Task: estimate the PBEsol on HSE06 geometries result for Sc on Al's site next to a vacancy of Al in wurtzite AlN (P63mc) (charge 0, spin 3/2, about Cs symmetry, nucleus: Al with 4 N at 1.87 to 1.89 Å, 1.87 Å from the atom with the most spin, mean of 2 alike, the lower in isotropic coupling's size of 2 such) (remark: the isotropic part lacks core polarization).
Answer: a_iso(²⁷Al) -7.39 MHz and ²⁷Al anisotropic hyperfine constant b (A∥ = a + 2b) 0.35 MHz

Q: What does RPBE-D3(0) on r²SCAN+rVV10 geometries give for one N atom on free-standing monolayer 1H-WS2 with one S vacancy in the upper face (where it lands from above)?
A: The M_tot (spin) is 1 μ_B.

Task: estimate the RPBE//rev-vdW-DF2 result for the reaction Ti(CH3)2Cp2* → Ti(CH2)(CH3)Cp2* + H* on Si-terminated C54-TiSi2(111) precovered with 17.6 Ti per nm² (lateral cell area: 1.82 nm²) (remark: the program warned about an electronic state).
Answer: Ea,app (from the gas-phase reactant) -0.41 eV

Q: What does rev-vdW-DF2 give for C2H5 adsorbed on Mo(110) precovered with 2.3 (Cp) per nm² (1.75 nm² cell) (remark: this method missed its lab check on clean surfaces; the clean surface's cell may differ in width)?
A: The change in adsorbate binding energy from the clean surface (positive = weakened, negative = strengthened) is 0.11 eV.

Task: estimate the RPBE on r²SCAN geometries result for V solute in nickel monosilicide (Pnma, no. 62) (rich limits from the elemental reference phases or the onset of spontaneous vacancy formation, neglecting secondary compound phases) (remark: not checked against measurements).
Answer: activation energy for interstitial diffusion at equilibrium under Ni-rich conditions, referenced to the most stable site 3.32 eV and activation energy for interstitial diffusion at equilibrium under Si-rich conditions, referenced to the most stable site 3.81 eV

Task: estimate the harmonic transition-state theory on r²SCAN+rVV10//rev-vdW-DF2 result for Al(Me-amd)Cl2 dissociation on Al-terminated RuAl(100) (Al(Me-amd)Cl2* → AlCl2* + Me-amd*) (Me-amd: N,N'-dimethylacetamidinate) (remark: the same calculation in rev-vdW-DF2 missed its lab check on barriers).
Answer: log10 of the reactive uptake coefficient per gas-surface collision at T = 300 °C -0.3

Task: estimate the LAK on r²SCAN geometries result for an O atom (bonded to 2 In and 2 Zn at 2.01 to 2.19 Å) in amorphous multicomponent oxide with In, Ga and Zn cations in a mole ratio of 10:1:1 (melt-quench model no. 5, without defects) (remark: such values missed their lab check; a learned potential made the glass).
Answer: C_Q(¹⁷O) -3.08 MHz

Q: What does r²SCAN give for an O atom (bonded to 1 In and 2 Ga; 3.07 Å from the defect) at an O vacancy (charge +2; the missing O was bonded to 2 In and 1 Ga; nearest metals In at 1.9 Å, In at 2.3 Å, Ga at 2.6 Å, Ga at 3.1 Å and In at 3.2 Å) in amorphous In-Ga oxide (In:Ga = 1:1) (remark: not checked against measurements; a learned potential made the glass; without the cell's charged background, about 0.2 eV higher per unit of positive charge; with the core hole its sign may differ)?
A: The O 1s binding energy shift in the initial-state approximation, relative to the O mean in the pristine film is 0.14 eV and the ΔEB(O 1s, initial state) with respect to the same site in the defect-free cell is 0.02 eV.